DFT results

According to SCAN, Mg2Hf4CN in P-3m1, trigonal has a D(E) averaged from about 0.2 eV below to about 0.2 eV above EF of 0.488 states/eV per atom.